{"formula": "α-SnO", "sg": "P4/nmm", "case": "freestanding sheet, 1 layer", "xc": "vdW-DF-cx", "ionization potential [eV]": 5.18, "measured": "SnO (P4/nmm): ionisation energy 4.65 eV (film, p-type, measured in air, photoelectron spectroscopy in air)"}
{"formula": "(11-20)-oriented Si2GeSn surface", "sg": "P3m1", "case": "8.1 Å film, hydrogen-capped", "xc": "RPBE", "ionization potential [eV]": 4.69}